r2SCAN+rVV10 gives wurtzite GaN with Sc on 41.7% of the cation sites ((0001) film at -2% biaxial strain, one quasi-random Ga28Sc20N48 cell, lowest unconstrained path found for polarization reversal in 48 formula units) (remark: not checked against measurements) a ferroelectric switching barrier of 78.0 meV per formula unit.

LDA predicts that polar orthorhombic (Pca21) HfO2 with Al on 6.25% of the cation sites, Ce on 3.12% of the cation sites and compensating vacancies on 1.56% of the O sites (stress-free, one quasi-random Hf29Al2CeO63 cell, uniform polarization reversal through the tetragonal structure) (remark: not checked against measurements; the tetragonal structure is distorted) has a ferroelectric switching barrier of 52.1 meV per formula unit, an energy difference between the reversed and initial states at fixed dopant positions of 19.0 meV per formula unit and a spontaneous polarisation along c, taken as half the switched charge of 49.0 μC/cm2.

HSE06 on r2SCAN+rVV10 geometries predicts that wurtzite Al0.75Sc0.25N with Ga on 16.7% of the cation sites ((0001) film at +2% biaxial strain, one quasi-random Al28Sc12Ga8N48 cell, lowest unconstrained path found for polarization reversal in 48 formula units) (remark: not checked against measurements) has a ferroelectric switching barrier of 61.7 meV per formula unit.

r2SCAN+rVV10 gives strontium-doped ZrO<sub>2</sub> in the polar Pca2_1 phase, Sr on 3.12% of cation sites with compensating V_O on 1.56% of O sites (film orientation (111), biaxial strain 0%, one Zr<sub>31</sub>SrO<sub>63</sub> SQS, switching path: uniform, polar ↔ spacer layer swap) (remark: not checked against measurements) a ferroelectric switching barrier of 45.9 meV per formula unit, an energy difference between the reversed and initial states at fixed dopant positions of 22.0 meV per formula unit, a spontaneous polarisation along c, taken as half the switched charge of 49.0 μC/cm2 and an OOP spontaneous polarization of 28.5 μC/cm2.

PBEsol predicts that wurtzite AlN with Mg on 8.33% of the cation sites and Ti on 8.33% of the cation sites ((0001) film at 0% biaxial strain, one quasi-random Al40Mg4Ti4N48 cell, uniform polarization reversal through the layered hexagonal structure) (remark: not checked against measurements) has a ferroelectric switching barrier of 283.1 meV per formula unit, an energy difference between the reversed and initial states at fixed dopant positions of 5.4 meV per formula unit and a spontaneous polarisation along c, taken as half the switched charge of 127.7 μC/cm2.

LDA predicts that yttrium-doped ZrO<sub>2</sub> in the polar Pca2_1 phase, Y on 6.25% of cation sites with compensating V_O on 1.56% of O sites ((001) film, -1% biaxial strain, Zr<sub>30</sub>Y<sub>2</sub>O<sub>63</sub> SQS cell, homogeneous polarization switching via Pbcm with O crossing the cation planes) (remark: not checked against measurements) has a ferroelectric switching barrier of 136.1 meV per formula unit, an energy difference between the reversed and initial states at fixed dopant positions of 2.0 meV per formula unit and a spontaneous polarisation along c, taken as half the switched charge of 67.3 μC/cm2.

r2SCAN+rVV10 predicts that wurtzite AlN with In on 16.7% of the cation sites ((0001) film at +2% biaxial strain, one quasi-random Al40In8N48 cell, lowest unconstrained path found for polarization reversal in 48 formula units) (remark: not checked against measurements) has a ferroelectric switching barrier of 84.6 meV per formula unit.

LDA gives GaN (wurtzite), B content 16.7% of cation sites ((0001) layer, +1% biaxial strain, one quasi-random Ga<sub>40</sub>B<sub>8</sub>N<sub>48</sub> structure, lowest polarization-inversion path found with no constraint on the path, 48 formula units) (remark: not checked against measurements) a ferroelectric switching barrier of 103.9 meV per formula unit.